DFT results

Within r2SCAN, K3Mg2BiO6 (space group C2/m) (remark: doubtful) is found to have a mh* (harmonic average over directions) of 2.348 m0.
Within MS2, tetragonal KNaMgTe2 (space group No. 119) is found to have a mh* (harmonic average over directions) of 0.781 m0.
Within optPBE-vdW, tetragonal sodium azide (space group No. 140) is found to have a mh* (harmonic average over directions) of 1.598 m0, a G_VRH of 17.59 GPa, a Hill Young's modulus EH of 45.03 GPa, an elastic stiffness c11 of 62.63 GPa and an elastic stiffness c12 of 49.44 GPa.
Within AM05, rhombohedral LaAsO3 (space group No. 160) (remark: doubtful) is found to have a mh* (harmonic average over directions) of 3.594 m0.
Cu3Y3SeS5 (space group P31m) was studied in rev-vdW-DF2, where its mh* (harmonic average over directions) equals 0.299 m0.
Within optB88-vdW, rhombohedral K2LiAs (space group No. 160) (remark: doubtful: it relaxed to a cell whose proportions differ from the given one's by over 8%) is found to have a mh* (harmonic average over directions) of 0.360 m0, a G_VRH of 10.77 GPa, a Hill Young's modulus EH of 26.09 GPa, an elastic stiffness c11 of 44.20 GPa and an elastic stiffness c12 of 12.46 GPa.
triclinic ordered Zr0.5Ti0.5S2Br1.5Cl0.5 (space group No. 1) was studied in rVV10, where its mh* (harmonic average over directions) equals 1.656 m0, its G_VRH equals 13.83 GPa, its Hill Young's modulus EH equals 35.06 GPa, its highest Γ-point phonon frequency of the simulation cell equals 534.4 cm-1, its Zr2S4Br3Cl–Ti2S4Br3Cl mixing energy (P1 endmembers as reference) equals 4.418 meV/atom and its VRH Poisson's ratio equals 0.268.
Within TASK, Rh4Bi4Se3S (space group R3) is found to have a mh* (harmonic average over directions) of 0.328 m0.
trigonal BaAl2SnO6 (space group No. 164) was studied in rVV10, where its mh* (harmonic average over directions) equals 3.128 m0.
Within PBEsol, rhombohedral Ca2CdTeO6 (space group No. 146) (remark: doubtful) is found to have a mh* (harmonic average over directions) of 2.564 m0.
rhombohedral SrNa6F8 (space group No. 148) was studied in r2SCAN (remark: doubtful), where its mh* (harmonic average over directions) equals 2.780 m0.
orthorhombic ZnAsP (space group No. 24) was studied in vdW-DF3-opt2, where its mh* (harmonic average over directions) equals 0.217 m0.
monoclinic Mg2PbI6 (space group No. 12) was studied in LDA, where its mh* (harmonic average over directions) equals 0.759 m0.
Within r2SCAN, triclinic Ag4Al4S5O3 (space group No. 1) is found to have a mh* (harmonic average over directions) of 1.051 m0, a highest Γ-point phonon frequency of the simulation cell of 854.6 cm-1 and an AgAlO2–AgAlS2 mixing energy (Pna21 endmembers as reference) of 24.11 meV/atom.
Within GLLB-SC, SrMgZn2F8 (space group Cmmm) (remark: doubtful) is found to have a mh* (harmonic average over directions) of 4.082 m0.
rhombohedral AgBa2TlI6 (space group No. 146) was studied in r2SCAN, where its mh* (harmonic average over directions) equals 0.959 m0.